Calculations on perovskite-structured SrTiO$_{3}$ ((110) film at +2% biaxial strain, space group Cc, pseudocubic axes a ≤ b, single domain at 0 K and fixed strain) with r2SCAN+rVV10 with PBEsol's Born charges and ε∞ (remark: this method missed its lab check; seems to include a switch that may be irreversible; the cell is polar, so this may be a frozen ferroelectric's response; omits the quantum motion that keeps real SrTiO3 non-polar) yield a relative permittivity normal to the film between −1 and +1 MV/cm of 251, an out-of-plane polarization change ΔP$_{⊥}$ under an applied field of 1 MV/cm of 22.16 μC cm⁻² and an energy density ∫E dP on charging to 1 MV/cm along the surface normal of 7.31 J/cm³.